DFT results

Task: estimate the HISS result for an O-vacancy defect near the SiO₂–4H-SiC(11̄00) interface (site in the amorphous SiO₂ film, 4.6 Å off interface 2, CN = 2 (Si)) (remark: one site in one model; the same calculation in HSE06 missed its lab check).
Answer: transition level above valence band of 4H-SiC (+1/0) 2.57 eV

Task: estimate the HISS result for the hydrogen interstitial (H_i) in the vicinity of the Al₂O₃–4H-SiC(0001) interface (2.5 Å into the 4H-SiC from interface 1, the Si face, (0001), of 4H-SiC against Al2O3, bonded to 1 C + 1 Si at charge +1, bonded to 3 Si at charge -1) (remark: one site in one model; its depth differs with its charge; the same calculation in HSE06 missed its lab check).
Answer: transition level above valence band of 4H-SiC (+1/-1) 2.41 eV